crystal, space group, system, method, remark, result
orthorhombic GeSi2, "Imma, #74", -, DFT (LDA), -, hole eff. mass (directional harmonic avg.) 0.181 m_e
monoclinic MgZn3O4, "Cm, #8", "+4.5% biaxial strain in the (001) plane, other dimensions held", DFT (PBE), -, hole eff. mass (directional harmonic avg.) 0.564 m_e; strain-induced change in total energy 39.05 meV per atom; ⟨σ∥⟩ (tension positive) 10.52 GPa
trigonal ZrSi3C2Ge2, "P3m1, #156", -, DFT (LDA), doubtful: it includes the strain energy of another functional's geometry, formation energy from the elements 0.13 eV per atom
trigonal Ti4Hf2CN, "P-3m1, #164", -, DFT (PBE), -, electronic density of states near the Fermi level (within about 0.2 eV) 0.806 states/eV per atom